Compound  Space group  Functional  Result
Mg6SeS5  #12  the study of doping limits (r2SCAN+rVV10, against HSE06's band edges)  E_CBM − E_pin for n-type doping 0.02 eV; lowest Fermi level attainable by p-type doping, referenced to the VBM 0.15 eV; higher of the two doping limits, each measured into the gap from its band edge 0.15 eV
Sn7SiO16  #71  r2SCAN meta-GGA  formation energy per atom -1.94 eV/atom